First-principles data

Crystal	Space group	System	Theory	Remark	Result
Co	P6<sub>3</sub>/mmc	magnesium solute on a cobalt site at an edge ⟨a⟩ dislocation on the basal plane, Burgers vector b = 1/3⟨11-20⟩, dislocation line ∥ ⟨1-100⟩, glide plane (0001), defect spacing along the line 8.7 Å	RPBE	-	Mg nearest-neighbour distance in bulk 2.58 Å; Löwdin charge of Mg in the bulk 1.02 e; Hirshfeld μ(Mg), bulk site 0.08 μB
R3m InGaZnO<sub>4</sub> with 25% of the Zn atoms replaced by Sr (3.1×10²¹ cm⁻³)	-	host crystal with unmixed Ga and Zn layers at its undoped r2SCAN lattice constants, regularly spaced neutral dopants, without spin-orbit effects	LAK on r2SCAN geometries	not checked against measurements	doped-to-undoped conduction band velocity ratio at the filling level for one electron per dopant, corrected for supercell band folding 1; retained spectral weight (unfolded conduction band, at the level for 1 electron/dopant) 89 %; Sr character of the CB (at E<sub>F</sub> for 1 e⁻ per dopant) 1.1 %; contribution of the replaced host atom to the conduction band before doping, at the Fermi level for one electron per dopant 2.0 %
α-cristobalite SiO<sub>2</sub>(101) surface with 4.9 single silanol groups per nm²	-	Mo atom (in Cl2HMoOS; bonded to O, 2 Cl and S, and to O of the surface) of the adsorbed product of the step O-MoOCl3* + H2S → O-MoOCl2(SH)* + HCl (earlier: MoOCl4 binds at O-H and loses Cl as HCl), adsorption density 0.61 nm⁻²	HSE06 ΔSCF on r2SCAN+rVV10 geometries	its lab check passed, but had no case like this; its calibration, in a metal, may not carry over; the product may have lower forms; less sure, as electrons probably drifted into a level that the hole pulls down; functionals disagree widely; less sure for a transition metal in a compound	Mo 3d5/2 XPS binding energy referred to the vacuum level of the surface before adsorption and calibrated to a single measured peak 239.72 eV
hydroxylated α-Al<sub>2</sub>O<sub>3</sub>(0001) surface with 15.3 bridging OH groups per nm²	-	band of the Hf-O stretch of O bonded to two Al and Hf (mixed with the skeletal bend at Al bonded to six O; Al-O stretch of O bonded to two Al and Hf; one mode per cell) at the reacting site after the step O-HfCl3* + H2O → O-HfCl2(OH)* + HCl (earlier: HfCl4 binds at O-H and loses Cl as HCl), simulation cell of 1.4 nm²	r2SCAN+rVV10	not checked against measurements; the product may have lower forms	IR band intensity per simulation cell (electric field along the surface normal) 100 km/mol
amorphous In-Zn oxide (In:Zn = 5:1)	-	O atom (bonded to 3 In and 1 Zn at 2.11 to 2.26 Å), defect-free, quenched sample 2	r²SCAN	such values missed their lab check; a learned potential made the glass	NQCC C_Q for ¹⁷O -1.47 MHz; electric field gradient asymmetry parameter 0.46
rock salt-type Al<sub>0.83</sub>Sc<sub>0.17</sub>N:Lu (8.33% of cations)	-	zero external stress, random alloy modelled by one Al<sub>36</sub>Sc<sub>8</sub>Lu<sub>4</sub>N<sub>48</sub> SQS	r2SCAN+rVV10	not checked against measurements	lattice constant a 4.199 Å
Al dopant on the Zr site at the 180° (010) domain wall in orthorhombic Pca2_1 ZrO<sub>2</sub>	-	tetragonal motif maintained across the boundary, polar layers not offset, defect with charge -1 at (0, 0, 0) in the paraelectric parent cell, 54 Å² of boundary per defect, boundary motion via O ions shifting inside their own cation tetrahedra	LDA on r2SCAN+rVV10 geometries	not checked against measurements; the wall slides freely from some places; uncorrected for its images' field, which can attract the wall	energy barrier for the domain wall to step through the defect in the easier direction 0.090 eV; E<sub>b</sub> (wall step through the defect, harder direction) 0.234 eV; overall migration barrier of the domain wall past the defect in the easier direction 0.571 eV; overall migration barrier of the domain wall past the defect in the harder direction 0.571 eV
Ru(0001) with one hcp-bound O atom per four top-layer Ru atoms (2×2 periodicity)	-	C atom (bonded to 2 H and 2 C; one of 2 alike) of intact adsorbed BuNH2, adsorption density 0.99 nm⁻²	PBEsol ΔSCF on r2SCAN+rVV10 geometries	not checked against measurements; the hole is probably overscreened in this small cell	core-level C 1s binding-energy shift (relative to C bonded to 2 H and 2 C in gaseous BuNH2, 1.52 and 1.52 Å from its heavy neighbours, after adding the adsorbate-free surface's work function) -0.52 eV
gaseous Al(NEtMe)2	-	name: bis(ethylmethylamido)aluminium	ωB97M-V//ωB97X-D3(BJ)	not checked against measurements	vertical ionization energy 6.99 eV; adiabatic IE 5.49 eV; electron affinity at the fixed neutral geometry 0.82 eV; adiabatic electron affinity E<sub>ea</sub> 1.31 eV; first VDE of the corresponding monoanion 1.62 eV
rutile-structured TiO<sub>2</sub>	-	(001)-oriented film strained by 50% of its lattice mismatch with SnO<sub>2</sub>, I-4 phase	r2SCAN+rVV10	not checked against measurements; its symmetry isn't settled	elastic strain energy relative to the stress-free state 21.8 meV per formula unit; average in-plane stress (tensile positive) 5.8 GPa; in-plane biaxial strain (tensile positive) 1.78 %
loss of one H atom from adsorbed CH<sub>3</sub>C(O)O to the Mo(321) surface, leaving CH<sub>2</sub>C(O)O* and H*	-	-	r2SCAN+rVV10//rev-vdW-DF2	the same calculation in rev-vdW-DF2 missed its lab check	forward barrier E<sub>a</sub>,fwd, referenced to the adsorbed reactant 0.82 eV
CoCp2 adsorbed on Ge(100)-(2×1), with one H on each dimer atom	-	molecular adsorption, coverage 0.78 nm⁻²	r2SCAN+rVV10	the gap nearly closes, so it's sensitive to the cell and method	shortest nonbonded Co···H distance between adsorbate Co and surface H 3.29 Å; largest-magnitude change in Co-C bond length on adsorption (signed) -0.050 Å; largest Δd(C-C) on adsorption -0.027 Å
the gas-phase ion-pair formation e⁻ + Ir(C5Me5)(CO)2 → Ir(C5Me5)(CO)⁻ + CO⁺ + e⁻	-	-	PBE0-D3(BJ)//ωB97X-D3(BJ)	not checked against measurements	reaction threshold energy from thermochemistry at 0 K 15.71 eV
noncentrosymmetric orthorhombic Pca2₁ polymorph of ZrO<sub>2</sub>	-	(111) film, ε<sub>biax</sub> = +1%, homogeneous ferroelectric switching, layer-swapping path (polar to spacer, spacer to polar)	HSE06 on r2SCAN+rVV10 geometries	not checked against measurements	ferroelectric switching barrier 37.0 meV per formula unit
aqueous complexation reaction [Ru(H<sub>2</sub>O)<sub>6</sub>]³⁺ + HS⁻ = [Ru(HS)(H<sub>2</sub>O)<sub>5</sub>]²⁺ + H<sub>2</sub>O	-	ligand, in any protonation state: sulfide	PBE0-D3(BJ)/SMD//B3LYP-D4 with no outer waters	the same calculation in ωB97M-V/SMD missed its lab check; the method's mean absolute error on like measurements is 8.8 log units	log10 of the stability constant at 25 °C 29.7
the aqueous cleavage of the Si-O bond of SiF3-OSi(OH)3 (a cluster model of SiO2) by HF with acetic acid	-	3 further explicit waters, etchant at 1 mol/L, its parts already together, associative path	ωB97M-V/C-PCM//B3LYP-D4	this method missed its lab check; the change with temperature is unreliable	log10(k<sub>Eyring</sub>/s⁻¹) per bond at 80 °C with 1 mol/L pre-associated etchant 6.1
F⁻ formation from gaseous IrFCl2 by electron-induced ion-pair dissociation, leaving IrCl2⁺	-	-	CCSD(T)//ωB97X-D3(BJ)	not checked against measurements	reaction threshold energy from thermochemistry at 0 K 9.79 eV
amorphous InGaZnO4 (cooled at 3 K/ps)	-	O atom (bonded to 2 In and 1 Ga at 1.80 to 2.31 Å), defect-free, quenched sample 1	LAK on r2SCAN geometries	such values missed their lab check; a learned potential made the glass	NQCC C_Q for ¹⁷O 3.39 MHz
layered hexagonal (held flat) Al0.75Sc0.25N with P on 8.33% of the anion sites	-	zero external stress, random alloy modelled by one Al<sub>36</sub>Sc<sub>12</sub>P<sub>4</sub>N<sub>44</sub> SQS	r²SCAN	not checked against measurements	lattice constant a 3.445 Å; c 4.422 Å
GeH<sub>4</sub> on Ir(111) precovered with 0.25 ML O in fcc sites, (2×2) cell	-	molecular adsorption, coverage 0.98 nm⁻²	r2SCAN+rVV10	not checked against measurements; at best metastable, as a reacted form is lower in r2SCAN+rVV10	adsorption energy, defined as E(adsorbate/surface) − E(surface) − E(free adsorbate) -0.32 eV
gaseous NbBr	-	name: niobium monobromide	ωB97M-V without VV10//ωB97X-D3(BJ)	not checked against measurements	static isotropic electronic polarizability α<sub>iso</sub> 14.5 Å^3
HF-mediated Si–Ge bond scission in the SiGe model cluster Si(GeH<sub>3</sub>)(OH)<sub>2</sub>-GeH<sub>3</sub> in water	-	associative pathway, 3 additional explicit waters, etchant concentration 1 mol/L	r2SCAN-D4/SMD//B3LYP-D4	this method missed its lab check; the vibrations don't confirm a saddle	Gibbs free energy of TS2 (Si–Ge bond cleavage) relative to the separated reactants at 25 °C 46.5 kJ mol⁻¹
gas-phase reaction GeCl2 → GeCl + Cl	-	-	PBE0-D3(BJ)	-	bond dissociation enthalpy at 298 K 396.4 kJ mol⁻¹; entropy of reaction, ΔS<sub>rxn</sub> (T = 298 K, P = 1 bar) 115 J/(mol K)
Si-terminated NbSi<sub>2</sub>(10-12) with one Nb atom 4.1 Å below the surface replaced by Sb	-	-	BEEF-vdW on rescaled rev-vdW-DF2 geometries	the same calculation in rev-vdW-DF2 missed its lab check on pure metals; metastable, as a structure with a displaced host atom lies lower	substitution energy of Sb for Nb (Sb referenced to gas-phase SbH<sub>3</sub> minus 3/2 H<sub>2</sub>, Nb to solid Nb) 3.79 eV
amorphous Ga2O3	-	Ga atom (bonded to 4 O at 1.83 to 1.87 Å) (the 2nd highest in coupling of 3 such), defect-free, quenched sample 4	HSE06 on r2SCAN geometries	such values missed their lab check; a learned potential made the glass	nuclear quadrupole coupling constant C_Q of ⁷¹Ga 13.8 MHz
amorphous GaZnO_x (Ga/Zn = 5/1)	-	H atom (neighbours Ga at 1.67 Å (which has 3 O), Ga at 1.88 Å (3 O); nearest O at 2.71 and 2.72 Å) at an O vacancy holding one H (charge 0; as H on metal; the missing O was bonded to 3 Ga; nearest metals Ga at 1.8 Å, Ga at 1.9 Å, Ga at 2.8 Å, Ga at 2.9 Å and Zn at 3.4 Å)	HSE06 on r2SCAN geometries	a learned potential made the glass; the structure isn't a minimum in HSE06; this form is never the stable one in HSE06	spin-up minus spin-down s-electron count in the atomic PAW sphere 0.021 electrons
AlN(0001) with a mixed 3:1 NH<sub>2</sub>:NH<sub>3</sub> termination covering all outermost Al atoms	-	etch step *Al + *NH2 + HI(g) → *Al-I + NH3(g) (HI turning NH2 into NH3), in-plane cell area of 1.00 nm²	r2SCAN+rVV10	other bonds change too; the polar slab has an unscreened field	interatomic distance between the newly bonded Al and I atoms in the product 2.70 Å
clean GaAs(110) surface	-	surface Ga atom (bonded to 3 As; 0.7 Å below the surface's top heavy atom; one of 6 alike)	r2SCAN ΔSCF on r2SCAN+rVV10 geometries	-	Ga 2p3/2 core-level shift with respect to the substrate line 0.29 eV; initial-state part of BE(Ga 2p3/2) − BE(substrate Ga 2p3/2) 0.15 eV; final-state contribution to the Ga 2p3/2 core-level shift relative to the substrate peak 0.14 eV
gaseous InMe(dmae)	-	name: (2-dimethylaminoethoxo)(methyl)indium	r2SCAN-D4//ωB97X-D3(BJ)	not checked against measurements	vertical ionization energy 6.50 eV; adiabatic IE 5.55 eV; electron affinity at the fixed neutral geometry 0.65 eV; adiabatic electron affinity E<sub>ea</sub> 1.24 eV; first VDE of the corresponding monoanion 1.61 eV
Mg-substituted polar orthorhombic ZrO<sub>2</sub> with Mg on 3.12% of cation sites and 1.56% of the O sites vacant to compensate it	-	ε<sub>biax</sub> = +3%, (111) film, one Zr<sub>31</sub>MgO<sub>63</sub> SQS, monodomain, axes: 1 long, 3 along P (P = 0 in fluorite)	GGA-PBEsol	not checked against measurements; the polar phase is strongly distorted	stress-form piezoelectric constant (e33) -1.13 C m⁻²; stress-form piezoelectric constant (e31) -1.51 C m⁻²; stress-form piezoelectric constant (e32) -2.10 C m⁻²; stress-form piezoelectric constant (e15) -0.15 C m⁻²; stress-form piezoelectric constant (e24) 1.02 C m⁻²
SiC (polytype 3C, space group F-43m, dopant In, C-site dopant occupancy 3.7%, concentration 1.8×10²¹ cm⁻³)	-	non-SOC calculation, ordered array of neutral impurities, host at its undoped r2SCAN lattice constants	LAK on r2SCAN geometries	not checked against measurements	impurity scattering potential for holes (rms matrix element times cell volume) at q = 0.83 Å⁻¹ and 0.26 eV from the valence band edge 26 eV Å³
freestanding (-111)-oriented monoclinic Hf<sub>0.5</sub>Zr<sub>0.5</sub>O<sub>2</sub> (P21/c) thin film with a thickness of 8 cation layers	-	Hf/Zr alternating plane by plane, lateral cell relaxed, areas of the unrelaxed cut, unpassivated	one-shot HSE06 on r2SCAN+rVV10 orbitals and geometries	not checked against measurements	surface energy (mean of both faces) 1.07 J/m2; energy with respect to the bulk monoclinic (P21/c) phase 183.0 meV per cation